Simulation summary

We ran DFT-r2SCAN on KLiS in P4/nmm and found that its ρ_calc is 2.01 g/cm³, its formation energy with respect to competing phases is -41 meV/atom and its cohesive energy of the solid is 3.22 eV/atom.